Y$_3$AlO$_6$ (Cmc2$_1$, #36), at 300 K; r2SCAN; a-axis phonon thermal conductivity κ$_{ph}$: 5.3 W/m-K; b-direction phonon thermal conductivity k$_{ph}$: 4.0 W/m-K; lattice thermal conductivity along the c axis: 6.6 W/m-K
CoSbAsO$_6$ (P$\bar{3}$1c, #163), at 600 K; r²SCAN+U; a-axis phonon thermal conductivity κ$_{ph}$: 6.2 W/m-K; b-direction phonon thermal conductivity k$_{ph}$: 6.2 W/m-K; lattice thermal conductivity along the c axis: 4.0 W/m-K
Y$_2$AgZnAs$_2$O$_2$ (P$\bar{4}$m2, #115), at 300 K; r2SCAN (remark: metallic, and in good metals electrons carry most of the heat; the lattice part leaves out scattering by electrons, so may be too high); a-axis phonon thermal conductivity κ$_{ph}$: 2.8 W/m-K; b-direction phonon thermal conductivity k$_{ph}$: 2.8 W/m-K; lattice thermal conductivity along the c axis: 0.66 W/m-K
Na$_2$PtO$_3$ (Fddd, #70), at 300 K; r2SCAN; a-axis phonon thermal conductivity κ$_{ph}$: 11 W/m-K; b-direction phonon thermal conductivity k$_{ph}$: 12 W/m-K; lattice thermal conductivity along the c axis: 11 W/m-K
NiPtHfO$_6$ (P4$_2$nm, #102), at 600 K; r²SCAN+U; a-axis phonon thermal conductivity κ$_{ph}$: 3.3 W/m-K; b-direction phonon thermal conductivity k$_{ph}$: 3.3 W/m-K; lattice thermal conductivity along the c axis: 3.0 W/m-K
Pa$_2$N$_3$Cl (C2/m, #12), at 300 K; r²SCAN+rVV10; lattice component of thermal conductivity (κ$_l$): 6.1 W/m-K; κ$_L$ (isotopically pure): 6.1 W/m-K; κ$_L$ at 100 nm grain size: 4.0 W/m-K; lattice thermal diffusivity (D$_{lat}$): 3.1 mm²/s; isochoric heat capacity Cv: 1.94 MJ/(m³ K); heat-capacity-weighted anharmonic linewidth (% of frequency): 1.6
LaAlTe$_3$ (C2/m, #12), at 600 K; r²SCAN+rVV10; lattice component of thermal conductivity (κ$_l$): 0.84 W/m-K; κ$_L$ (isotopically pure): 0.84 W/m-K; κ$_L$ at 100 nm grain size: 0.69 W/m-K; lattice thermal diffusivity (D$_{lat}$): 0.67 mm²/s; isochoric heat capacity Cv: 1.25 MJ/(m³ K); heat-capacity-weighted anharmonic linewidth (% of frequency): 4.6
LaBiAl$_2$O$_6$ (Imm2, #44), at 300 K; r2SCAN; a-axis phonon thermal conductivity κ$_{ph}$: 4.5 W/m-K; b-direction phonon thermal conductivity k$_{ph}$: 4.0 W/m-K; lattice thermal conductivity along the c axis: 4.4 W/m-K
AgCuIn$_2$Te$_2$Se$_2$ (C2, #5), at 300 K; r²SCAN+rVV10; a-axis phonon thermal conductivity κ$_{ph}$: 2.1 W/m-K; b-direction phonon thermal conductivity k$_{ph}$: 1.8 W/m-K; lattice thermal conductivity along the c axis: 2.2 W/m-K
HfTeO$_5$ (C2/c, #15), at 600 K; r2SCAN; lattice component of thermal conductivity (κ$_l$): 6.2 W/m-K; κ$_L$ (isotopically pure): 6.2 W/m-K; κ$_L$ at 100 nm grain size: 5.0 W/m-K; lattice thermal diffusivity (D$_{lat}$): 2.0 mm²/s; isochoric heat capacity Cv: 3.02 MJ/(m³ K); heat-capacity-weighted anharmonic linewidth (% of frequency): 3.4
MgZnO$_2$ (I$\bar{4}$2d, #122), at 300 K; r2SCAN; lattice component of thermal conductivity (κ$_l$): 30 W/m-K; κ$_L$ (isotopically pure): 31 W/m-K; κ$_L$ at 100 nm grain size: 14 W/m-K; lattice thermal diffusivity (D$_{lat}$): 11 mm²/s; isochoric heat capacity Cv: 2.67 MJ/(m³ K); heat-capacity-weighted anharmonic linewidth (% of frequency): 0.83
Y$_3$FeO$_6$ (Cmc2$_1$, #36), at 600 K; r²SCAN+U; a-axis phonon thermal conductivity κ$_{ph}$: 2.7 W/m-K; b-direction phonon thermal conductivity k$_{ph}$: 2.3 W/m-K; lattice thermal conductivity along the c axis: 3.7 W/m-K
CaCrP$_2$O$_7$ (P$\bar{1}$, #2), at 600 K; r²SCAN+U; a-axis phonon thermal conductivity κ$_{ph}$: 1.6 W/m-K; b-direction phonon thermal conductivity k$_{ph}$: 2.0 W/m-K; lattice thermal conductivity along the c axis: 1.1 W/m-K
LTT La$_2$NiO$_4$, at 300 K; r²SCAN+U; lattice component of thermal conductivity (κ$_l$): 2.8 W/m-K; κ$_L$ (isotopically pure): 2.8 W/m-K; κ$_L$ at 100 nm grain size: 2.4 W/m-K; lattice thermal diffusivity (D$_{lat}$): 1.1 mm²/s; isochoric heat capacity Cv: 2.57 MJ/(m³ K); heat-capacity-weighted anharmonic linewidth (% of frequency): 5.0
CaYBiSe$_4$ (P2/m, #10), at 600 K; r²SCAN+rVV10; a-axis phonon thermal conductivity κ$_{ph}$: 1.6 W/m-K; b-direction phonon thermal conductivity k$_{ph}$: 2.2 W/m-K; lattice thermal conductivity along the c axis: 1.3 W/m-K
K$_3$SbO$_3$ (P2$_1$3, #198), at 300 K; r2SCAN; lattice component of thermal conductivity (κ$_l$): 0.75 W/m-K; κ$_L$ (isotopically pure): 0.75 W/m-K; κ$_L$ at 100 nm grain size: 0.69 W/m-K; lattice thermal diffusivity (D$_{lat}$): 0.43 mm²/s; isochoric heat capacity Cv: 1.74 MJ/(m³ K); heat-capacity-weighted anharmonic linewidth (% of frequency): 5.1